Calculated properties

When CaBiFeO₄ [Pnma] is calculated with r2SCAN+U, the calculated minimum direct band gap is 2.68 eV.

When defect chalcopyrite ZnGa₂S₄ is calculated with DFT (r2SCAN), the ΔHf is -0.9 eV atom⁻¹.

When CuFeO₂ [I2₁3] is calculated with r2SCAN+U, the magnetisation with non-collinear order allowed is 0.00 T and the net magnetisation per magnetic atom with non-collinear spins allowed is 0.00 μ_B.

When NbNi3P3 [P21/m] (no spin) is calculated with r2SCAN+rVV10, the theoretical density is 7.03 g/cm³, the cohesive energy is 5.19 eV atom⁻¹ and the total density of states (TDOS) at EF is 0.20 per eV per atom.

We ran DFT (r2SCAN) on Cu₂ZnGe₂ [Cmmm] and found that its magnetic moment is 0.0 Bohr magnetons per atom.

We ran DFT (r2SCAN) on Sr₄CoFeN₄ [P2₁/m] and found that its ΔHf is -0.7 eV atom⁻¹.

When CaAuO2 [Pmmm] (no spin) is calculated with DFT (r2SCAN), the theoretical density is 7.67 g/cm³, the cohesive energy is 4.54 eV atom⁻¹ and the total density of states (TDOS) at EF is 0.111 per eV per atom.

When W7Mo [R-3m] is calculated with DFT (r2SCAN), the shear modulus μ is 155 GPa and the Young modulus is 400 GPa.

When rock salt CoO is calculated with DFT (r2SCAN), the site magnetic moment (max.) is 2.51 μ_B and the saturation magnetic polarisation Js is 0.00 T. Experimentally, it has an ordered moment of 3.8 μB (for Co, bulk).

We ran PET-OMat, harmonic, on a structure that the potential relaxed and DFT didn't on RhBi [P2₁3] and found that its lowest Γ-point optical phonon frequency from a machine-learned potential (negative if imaginary) is 57 cm^-1, its ω_max(Γ) (MLIP, no LO-TO splitting) is 124 cm^-1, its MLIP-predicted frequency of the softest cell-doubling mode (negative for an unstable mode) is 30 cm^-1, its wavenumber of the largest imaginary mode from a machine-learned force field (written as negative, 0 if absent) is 0 cm^-1, its upper limit of the phonon spectrum predicted by an ML potential is 133 cm^-1 and its first moment of the normalised phonon DOS from a machine-learned potential is 89 cm^-1.

We ran DFT (r2SCAN) on MnB₄ [Pnnm] and found that its site magnetic moment (max.) is 0.74 μ_B, its saturation magnetic polarisation Js is 0.00 T, its abs(P(EF)) is 0.00 % and its E(lowest non-FM order) − E(FM) is -15 meV per magnetic atom.

We ran DFT (r2SCAN) on the (103) surface of Ag2ZnI4 [I-4] and found that its surface energy σ is 0.2 J m-2.

When LiAgFeNbO₅ [C2] (element: Fe) is calculated with PBEsol+U+V, the mean linear-response U is 6.52 eV, the metal–ligand Hubbard ⟨V⟩ (LR) is 1.43 eV and the fraction of d character at the top of the valence band in PBEsol+U+V is 55 %.

We ran DFT (r2SCAN) on Rb₇Si₂O₇(NO₃) [R3] and found that its ΔHf is -1.9 eV atom⁻¹.

We ran r2SCAN+rVV10 on Na₂PdTe₂ [Cmc2₁] and found that its shear modulus μ is 10.7 GPa and its Young modulus is 28.6 GPa.

When MgPdBi2 [Cmcm] is calculated with r2SCAN+rVV10, the magnetic moment is 0.0 Bohr magnetons per atom.